LAK on r2SCAN geometries predicts that an O atom (bonded to 3 In and 1 Zn; 2.62 Å from the defect) at an O vacancy holding two H (charge 0; as two H on metals; the missing O was bonded to 3 In and 1 Ga; nearest metals Ga at 1.7 Å, In at 2.1 Å, In at 2.3 Å, In at 2.6 Å and Zn at 3.4 Å) in amorphous InGaZnO4 (remark: such values missed their lab check; a learned potential made the glass; the sign means little, as η is near 1) has a nuclear quadrupole coupling constant C_Q of ¹⁷O of -1.64 MHz.